According to r²SCAN, YN$_{2}$ in #15 has a computed band gap of 0.00 eV.
According to rMS-RPBEl, Y$_{3}$AgO$_{6}$ in #10 has a computed band gap of 1.24 eV.
At the PBE0 level, MgCdGe$_{2}$As$_{4}$ in #82 (-1% uniaxial strain parallel to [100]) shows a computed band gap of 1.69 eV.
At the HSE06 level, Ta4GaSiN2 in P-6m2 shows a computed band gap of 0.00 eV.